crystal, system, functional, remark, D(0 K) [eV]
gas-phase dissociation LaCl3(OMe2)⁺ → LaCl2(OMe2) + Cl⁺, -, ωB97M-V//ωB97X-D3(BJ), not checked against measurements, 9.04
CrOF⁻(g) → CrO(g) + F⁻(g), -, ωB97M-V//ωB97X-D3(BJ), not checked against measurements, 3.85
gas-phase dissociation MoO2Me⁺ → MoO2⁺ + CH3, -, ωB97M-V//ωB97X-D3(BJ), not checked against measurements, 2.99
reaction MgCl⁺(g) → Mg(g) + Cl⁺(g), -, ωB97M-V//ωB97X-D3(BJ), not checked against measurements, 8.42
gas-phase dissociation SiH(OMe)2⁺ → SiH(OMe)⁺ + OCH3, -, ωB97M-V//ωB97X-D3(BJ), not checked against measurements, 5.33
formation of the F⁺ fragment ion from gaseous RuOF₂⁺ by neutral loss of RuOF, -, ωB97M-V//ωB97X-D3(BJ), not checked against measurements; a ground state's spin is unsure, 10.69
gas-phase dissociation HfF4(py)⁺ (in loosely held pieces) → HfF4 + pyridine⁺, py: pyridine, ωB97M-V//ωB97X-D3(BJ), not checked against measurements, 0.23
gas-phase reaction PtBr₃⁻ → PtBr₂⁻ + Br, -, ωB97M-V//ωB97X-D3(BJ), not checked against measurements, 1.94